Calculated properties

r²SCAN predicts that an N vacancy near the interface of Si3N4 on the polar faces of GaN (1.8 Å into the amorphous Si3N4 from interface 2, the N face, (000-1), of GaN against Si3N4, at a site bonded to 3 Si) (remark: one site in one model; one charge is only metastable; the same calculation in HSE06 missed its lab check) has a transition level above valence band of GaN (+1/0) of 2.43 eV.